Task: estimate the PBEsol ΔSCF on r²SCAN+rVV10 geometries result for a Si atom (bonded to 2 N and 2 C) of intact adsorbed SiMe2(NMe2)2 on fluorinated wurtzite ZnO(10-10), with 11.9 F per nm² (coverage 0.75 per nm²) (remark: its lab check passed, but had no case like this; the surface is metastable, as it has a lower form; a bond of the surface opens).
Answer: Si 2p3/2 binding energy (referenced to the vacuum level of the adsorbate-free surface, calibrated to one measured line) 107.56 eV

Task: estimate the HSE06 ΔSCF on r²SCAN+rVV10 geometries result for a surface Si atom (bonded to H and 2 Si, and to C of the adsorbate; 1.4 Å below the adsorbate-free surface's top heavy atom) beside reacted NiCp2 (inserted into a surface Si-Si bond) on Si(100)-(2×1):H,OH with one of each on every dimer and all OH along the same edge of the row (adsorbate coverage of 0.85 per nm²) (remark: its lab check passed, but had no case like this; the surface is metastable, as it has a lower form; other products may be lower).
Answer: Si 2p3/2 binding energy (referenced to the vacuum level of the adsorbate-free surface, calibrated to one measured line) 104.01 eV and Si 2p3/2 BE shift from the substrate signal 0.33 eV